Calculated properties

Q: What does DFT-LDA give for ZnPbSe<sub>2</sub> (P4/mmm) (remark: doubtful: it includes the strain energy of another functional's geometry)?
A: The enthalpy of formation is -0.3 eV/atom.

Task: estimate the DFT (r2SCAN) result for SrCaNi4F12 (C2/m).
Answer: average volume per atom 13 Å³ per atom

Task: estimate the DFT (PBEsol) result for corundum-type indium sulfide (strained +5.4% in shear between [11-20] and [1-100]).
Answer: directionally averaged hole effective mass (harmonic mean) 0.621 m_0, E<sub>strain</sub> 5.293 meV per atom and τ<sub>shear</sub> 1.427 GPa

Task: estimate the DFT (r2SCAN) result for Ta<sub>2</sub>PdGe<sub>2</sub> (C2/m).
Answer: average volume per atom 16 Å³ per atom

Q: What does hybrid DFT (HSE06) give for KHSe (Cc)?
A: The theoretical electronic band gap is 3.6 eV.

Q: What does hybrid DFT (HSE06) give for BiSc<sub>2</sub>SbO<sub>6</sub> (R3)?
A: The average volume per atom is 15 Å³ per atom.

Q: What does BEEF-vdW give for In<sub>6</sub>NP<sub>4</sub>As (P3m1)?
A: The shear modulus (VRH average) is 27.62 GPa, the aggregate Young's modulus Y (VRH) is 71.53 GPa, the second-order elastic constant C<sub>11</sub> is 97.32 GPa, the second-order elastic constant C<sub>12</sub> is 40.67 GPa, the second-order elastic constant C<sub>13</sub> is 32.89 GPa and the second-order elastic constant C<sub>33</sub> is 115.9 GPa.

Q: What does r2SCAN+rVV10 give for C<sub>5</sub>FeS<sub>5</sub> (C2/c) (under 2 GPa)?
A: The directionally averaged hole effective mass (harmonic mean) is 1.584 m_0.

Q: What does DFT (r2SCAN) give for La2CoAg (P21/m)?
A: The near-Fermi-level density of states (DOS, window half-width ≈ 0.2 eV) is 0.701 states/eV per atom.

Q: What does DFT (r2SCAN) give for Co<sub>4</sub>SiGe (Pmn2<sub>1</sub>)?
A: The average volume per atom is 11 Å³ per atom.

Task: estimate the DSH result for K<sub>2</sub>Na<sub>4</sub>I<sub>5</sub>Cl (C2/m) (strained +2.4% in shear between [010] and [001]) (remark: doubtful: the differences between the cells may be largely numerical noise or rounding).
Answer: theoretical smallest direct gap 5.889 eV

Task: estimate the PET-OMat-S (machine-learned potential) result for Mg4PdZn2 (R-3m).
Answer: enthalpy of formation -0.3 eV/atom